First-principles data

When the Ru-Co-Ni-Pt compound RuCo4NiPt2 (space group R-3m, no. 166) is calculated with PET-OMat-S (machine-learned potential), the volume is 12.8 Å³/atom.
When the sodium scandium silver chloride NaScAg2Cl6 (space group R3, no. 146) (at p = 3 GPa) is calculated with DFT (PBEsol), the volume is 21.5 Å³/atom.
When the Zr-In-Ga compound Zr3In2Ga (space group P4/mmm, no. 123) (uniaxial strain ∥ [100]: -1.5%) is calculated with DFT (PBEsol), the volume is 20.1 Å³/atom.
We ran BEEF-vdW on PtAl4Pb (space group P4/mmm) and found that its volume is 21.3 Å³/atom.
We ran rev-vdW-DF2 on HfBr2Cl (space group Amm2, no. 38) and found that its volume is 28.4 Å³/atom.
We ran DFT (PBEsol) on the strontium platinum oxide SrPtO3 (space group P63/mmc, no. 194) and found that its volume is 13.8 Å³/atom.
When ordered Sn0.5Ge0.5S0.5Se1.5 (space group P21/m, no. 11) (+1.5% (100) biaxial strain) is calculated with r2SCAN+D3(BJ), the volume is 24.3 Å³/atom.
We ran PET-OMat-S (machine-learned potential) on CsLuS2 (space group R-3m) and found that its volume is 28.1 Å³/atom.